a-InGaZnO4 obtained at a quenching rate of 3 K ps⁻¹, O atom (bonded to 2 In, 1 Ga and 1 Zn; 3.91 Å from the defect) at an O vacancy holding one H (charge +1; as H on metal; the missing O was bonded to 2 Ga and 1 Zn; nearest metals Ga at 1.7 Å, Zn at 1.8 Å, Ga at 2.1 Å, Zn at 3.6 Å and In at 3.6 Å) by HSE06 on r2SCAN geometries (remark: such values missed their lab check; a learned potential made the glass; includes a lasting rearrangement of the glass) -> ¹⁷O quadrupole coupling constant (C_Q) -2.50 MHz
a-In-Zn-O (cation ratio In:Zn = 1:1), O atom (bonded to 2 In and 1 Zn; 2.89 Å from the defect) at an O vacancy (charge +2; the missing O was bonded to 3 In and 1 Zn; nearest metals In at 2.1 Å, Zn at 2.5 Å, In at 2.6 Å, In at 2.6 Å and In at 3.5 Å) by r2SCAN (remark: such values missed their lab check; a learned potential made the glass; includes a lasting rearrangement of the glass) -> ¹⁷O quadrupole coupling constant (C_Q) 5.80 MHz, EFG tensor asymmetry 0.44